Simulation summary

| Compound | Space group | Method | Remark | Formation energy [eV/atom] |
|---|---|---|---|---|
| C2SiTa | P3m1 | GGA-PBEsol | - | 0.06 |
| AsBiLaMn | I4/mmm | GGA-PBEsol | - | -0.62 |
| CuGeSSe | Pmn21 | RPBE | doubtful: it includes the strain energy of another functional's geometry | -0.13 |
| HgZnSeTe | P3m1 | GGA-PBEsol | - | -0.28 |
| CHgRu3 | Pm-3m | DFT-LDA | doubtful | 0.36 |
| Nd2CoO4 | I4/mmm | GGA-PBE | - | -2.56 |
| GeMo2Si3 | Aem2 | SCAN | doubtful: it includes the strain energy of another functional's geometry | -0.37 |
| ZrNb4C2N3 | R-3m | GGA-PBEsol | doubtful: it includes the strain energy of another functional's geometry | -1.04 |
| Heusler FeRu2Sn | - | GGA-PBEsol | - | 0.02 |
| Ni3Sb2Sn2 | Cm | PET-OMat-S (machine-learned potential) | - | -0.21 |
| Al2LaLuO6 | P4/nbm | GGA-PBE | doubtful: it includes the strain energy of another functional's geometry | -3.19 |
| Co3Ru3Ta2 | Pmmm | r2SCAN+rVV10 | doubtful: it includes the strain energy of another functional's geometry | -0.11 |
| CsF5MnNi | C2/c | PBE+U | - | -2.70 |
| CdZnS2 | R-3m | GGA-PBE | - | -0.48 |
| LuAl2BO6 | R32 | GGA-PBEsol | doubtful | -2.70 |
| C4NbSi3 | P-4m2 | MACE-MPA-0 (machine-learned potential) | - | -0.07 |